First-principles data

Al3P2As (P3m1)
functional: GGA-PBE
heat of formation: -0.6 eV atom⁻¹

pyrite-type MgTe2 (Pa-3)
functional: LAK
harmonic average of the effective mass of holes over crystal directions: 0.571 mₑ